Computed values

r2SCAN meta-GGA predicts that Zr<sub>3</sub>N<sub>2</sub> (R-3c) has an intrinsic London penetration depth from r²SCAN, with any correction for spin-orbit coupling of 75 nm, a r2SCAN superconducting coherence length in the clean limit, including any spin-orbit correction of 1354 nm, a λ⟨ω²⟩ (r2SCAN, with any SOC correction) of 429 meV² and an ω<sub>ln</sub> of 26.2 meV.
r2SCAN meta-GGA predicts that CaMg<sub>4</sub>Zn<sub>2</sub> (P4<sub>2</sub>/mnm) has an intrinsic London penetration depth from r²SCAN, with any correction for spin-orbit coupling of 47 nm, a r2SCAN superconducting coherence length in the clean limit, including any spin-orbit correction of 1572 nm, a λ⟨ω²⟩ (r2SCAN, with any SOC correction) of 131 meV² and an α²F-weighted log-average phonon energy from r2SCAN, including any correction for SOC of 12.9 meV.